First-principles data

Calculations on Ca$_{2}$RhSn$_{6}$ in Amm2, orthorhombic with r2SCAN yield an average volume of calcium atoms by Bader partitioning of 15.3 Å³, an average volume of rhodium atoms by Bader partitioning of 24.6 Å³ and an average volume of tin atoms by Bader partitioning of 31.1 Å³.
Calculations on La$_{5}$Au$_{4}$In in P4/mmm, tetragonal with r2SCAN yield an average volume of lanthanum atoms by Bader partitioning of 23.4 Å³, an average volume of gold atoms by Bader partitioning of 31.0 Å³ and an average volume of indium atoms by Bader partitioning of 35.0 Å³.
Calculations on Ca2AlTiO6 in C2/m with r2SCAN yield an E$_{f}$ of -3.14 eV per atom.
With r2SCAN, we obtain for Zn4TeSe2S in I-42m an incompressibility of 63 GPa.
Calculations on CoSc$_{2}$TiO$_{6}$ in R3, rhombohedral with r2SCAN+U shifted to the HSE06 gap yield an ordinary refractive index at 589 nm of 2.23 and a refractive index n in the crystallographic c direction at λ = 589 nm of 2.16.
With r2SCAN, we obtain for RbRa$_{2}$AtO$_{6}$ in R$\bar{3}$, rhombohedral an n-type DOS effective mass of 0.64 m0, an effective density of states in the conduction band at room temperature of 1.3e+19 per cm³, a spacing of the two lowest CBs of 3.66 eV, a hole effective mass m$_{h}$* of 2.9 m0, a hole density-of-states effective mass of 5.8 m0 and a valence-band effective DOS at room temperature of 3.5e+20 per cm³.
With r2SCAN, we obtain for the Mössbauer hyperfine parameters of 193Ir in Sr$_{2}$Ir$_{3}$O$_{9}$ in I23, cubic a chemical isomer shift of Ir relative to iridium metal of -0.21 mm/s.
With r2SCAN+U, we obtain for BaCo$_{2}$(AsO$_{4}$)$_{2}$ in P$\bar{1}$, triclinic an average cobalt spin moment with its induced spin polarisation included of 3 μB.
Calculations on La$_{2}$Ni$_{9}$Si in Cmmm, orthorhombic with r2SCAN yield a stiffness coefficient c$_{44}$ of 61.5 GPa, a stiffness coefficient c$_{55}$ of 75.8 GPa and a stiffness coefficient c$_{66}$ of 45.5 GPa.
With r2SCAN, we obtain for Dy$_{2}$MoO$_{6}$ in C2/c, monoclinic a stiffness coefficient c$_{11}$ of 211 GPa, a stiffness coefficient c$_{12}$ of 75.1 GPa, a stiffness coefficient c$_{13}$ of 96.8 GPa, a stiffness coefficient c$_{22}$ of 219 GPa, a stiffness coefficient c$_{23}$ of 82.9 GPa and a stiffness coefficient c$_{33}$ of 256 GPa.
With r2SCAN, we obtain for Ti3AuCN in P-3m1 a volume of 12.3 Å³ per atom.
Calculations on KIn2TiBr6 in P-1 with r2SCAN+U+rVV10 yield an n-type DOS effective mass of 2.6 m0, an effective density of states in the conduction band at room temperature of 1.1e+20 per cm³, an E(next same-spin CB) − E(lowest CB) of 0.00 eV, a separation between the spin-up and spin-down conduction band minima of 0.64 eV, a hole effective mass m$_{h}$* of 1.8 m0 and a hole density-of-states effective mass of 1.5 m0.
Calculations on Zr$_{2}$Au in I4/mmm, tetragonal with r2SCAN yield a number of electrons in occupied 4d states per Zr atom of 3.1, a barycentre of the filled part of the Zr 4d band referenced to the Fermi energy of -1.77 eV, a number of electrons in occupied 5d states per Au atom of 9.5 and a barycentre of the filled part of the Au 5d band referenced to the Fermi energy of -5.33 eV.
With r2SCAN, we obtain for TaPd$_{2}$Cu$_{2}$ in C2/m, monoclinic an average imaginary part of the interband relative permittivity (800–2500 nm) of 26.
Calculations on perovskite CaMnO$_{3}$ in Pnma, orthorhombic with r2SCAN+U yield a Néel transition temperature of 48 K, a mean-field estimate of the ordering temperature of 71 K, a Curie-Weiss temperature θ$_{CW}$ of -93 K, a total magnon bandwidth W$_{mag}$ of 16 meV, a maximum magnon velocity of 5.7 km s⁻¹ and a minimum spin-wave velocity of 4.6 km s⁻¹. Experiment gives it a Néel temperature of 123 K (perovskite).
With r2SCAN, we obtain for NaBiWMoO$_{8}$ in I$\bar{4}$, tetragonal a Mo–O nearest-neighbor distance of 1.78 Å, a W–O nearest-neighbor distance of 1.79 Å, a Bi–O nearest-neighbor distance of 2.44 Å and a Na–O nearest-neighbor distance of 2.49 Å.